Within DFT-PBE, GaLi4 [I4/m] is found to have a mass per unit volume of 1.95 g/cm3, a decomposition energy (negative if stable) of 4 meV atom⁻¹, a cohesive energy E_c of 2.00 eV atom⁻¹ and a density of states at the Fermi level of 0.34 per eV per atom.
Al2Ca3Ge3 [Cmcm] was studied in DFT (LDA), where its net magnetization equals 0.00 μB/atom.